First-principles data

Within OFR2, Rb2OsO4 [I-42m] is found to have a theoretical bandgap energy of 1.50 eV.
Within PBEsol, RaCa2As2(11-20) surface [P-3m1] (9.7 Å thick layer) is found to have a theoretical bandgap energy of 1.01 eV.
Mg2Sn2GeO8 [C2/m] was studied in HSE06, where its theoretical bandgap energy equals 4.12 eV.
Within HISS+SOC, a (100)-cut slab of LaNiCuSi2 (~8 Å thick, indexed on the ordered crystal's axes, outermost Cu replaced by Au) is found to have a theoretical bandgap energy of 0.00 eV.
CaZnS2 [Pmmn] was studied in HSE06@PBE, where its theoretical bandgap energy equals 3.31 eV.
The (11-20) surface of Ag3Al [P-6m2] (8.7 Å film) was studied in HSE06, where its theoretical bandgap energy equals 0.00 eV.
NiCu2Al [I4/mmm] was studied in vdW-DF2, where its theoretical bandgap energy equals 0.00 eV.
Within r2SCAN, Ti5Se3S [Cm] is found to have a theoretical bandgap energy of 0.00 eV.
Within r2SCAN, Sr2RuH6(110) surface [Fm-3m] (5.3 Å thick layer) is found to have a theoretical bandgap energy of 2.47 eV.
BeZnGe2As4 [C2] was studied in r2SCANh, where its theoretical bandgap energy equals 1.44 eV.
La2AgGa2(100) surface [P4/mbm] (7.1 Å thick layer) was studied in MS-B86bl, where its theoretical bandgap energy equals 0.00 eV.
Within HSE06, the (11-20) surface of Ti2SnO6 [P-31m] (10.0 Å film) is found to have a theoretical bandgap energy of 3.90 eV.
Within DD-RSH-CAM, BaTl2W2O8 [R-3m] is found to have a theoretical bandgap energy of 6.11 eV.
A (010)-cut slab of Ta2NbAsP2 (thickness ≈ 15 Å, indexed as {10-10} in the underlying hexagonal cell) was studied in HSE06, where its theoretical bandgap energy equals 0.00 eV.
Within HSE06, ScAsSe(001) surface [Pnma] (4.5 Å thick layer) is found to have a theoretical bandgap energy of 0.88 eV.
CuGePS(11-20) surface [R3m] (9.3 Å thick layer) was studied in HISS, where its theoretical bandgap energy equals 1.19 eV.
Within HSE06, a (100) film of Ca3Mg2Zn2 (about 11 Å thick (on the ordered crystal's own axes)) is found to have a theoretical bandgap energy of 0.00 eV.
CaZn2AlSi(100) surface [I-4m2] (8.0 Å thick layer) was studied in HSE06, where its theoretical bandgap energy equals 0.00 eV.
Within sX-LDA, Cs2NH5(010) surface [Cm] (8.8 Å thick layer) is found to have a theoretical bandgap energy of 2.99 eV.
Within HSE06, Ge3Se4(110) surface [C2/m] (10.7 Å thick layer) is found to have a theoretical bandgap energy of 0.00 eV.
Within AM05, FeBi2HfO6(010) surface [P2_1/c] (9.0 Å thick layer) (remark: doubtful: the gap is so narrow that the bands may be crossed or inverted) is found to have a theoretical bandgap energy of 0.04 eV.
Within HSE06, AgRh3Ni3Pt2 [Cm] is found to have a theoretical bandgap energy of 0.00 eV.
Within SOGGA, MgHfZn2 [Fm-3m] is found to have a theoretical bandgap energy of 0.00 eV.
Within HSE06, HfAgZn [P-62m] is found to have a theoretical bandgap energy of 0.00 eV.